formula	system	functional	remark	adsorption energy before reaction (negative if bound) [eV]	reaction energy (from the separated reactants to the separated products) [eV]	reaction energy (from the separated reactants to the separated products, at the best site found) [eV]	reaction energy (from the separated reactants to the adsorbed products, before desorption) [eV]	desorption energy of the gaseous product [eV]
α-cristobalite SiO2(101) with a single-silanol density of 4.9 nm⁻²	reaction In-O-H* + SiMe3(NMe2) → In-O-SiMe3* + HNMe2 (next cycle's ligand exchange; following O-H* + InMe3 → O-InMe2* + CH4 and then O-InMe2* + H2O → O-InMe(OH)* + CH4 and then O-InMe(OH)* + H2O → O-In(OH)2* + CH4; the grafted In is bonded to one O and one OH of the surface), 1.63 nm² supercell	HSE06-D3(BJ)//r²SCAN+rVV10	not checked against measurements; the starting surface has a lower form	-0.91	-0.80	-0.96	-1.70	0.90